Simulation summary

Q: What does DFT-HSE06 give for hcp Cu?
A: The density of states within about 0.2 eV of the Fermi level is 0.247 states/eV per atom and the mean Fermi velocity is 13.01 10⁵ m/s.

Task: estimate the SCAN+rVV10 result for Zr4CN3 (R-3m) (+3% shear, axes [0001] and [1-100]).
Answer: density of states within about 0.2 eV of the Fermi level 0.290 states/eV per atom